compound; space group; case; functional; result
h-boron nitride; -; uniaxial strain ∥ [11-20]: +2%, transverse dimensions constant; rev-vdW-DF2; "mean distance to the nearest neighbour 1.455 Å; shortest distance from N to its first shell of neighbours 1.455 Å; longest distance from N to its first shell of neighbours 1.469 Å"
LiHgC12; P6/mmm; keeping the LiZnC12 lattice; PBEsol; mean distance to the nearest neighbour 1.648 Å